Computed values

DFT-LDA predicts that hexagonal HfC2 (space group P6/mmm) (in the HfB2 lattice) has a DOS within ~0.2 eV of EF of 0.286 states/eV per atom and a Fermi velocity averaged over the Fermi surface of 8.358 10⁵ m/s.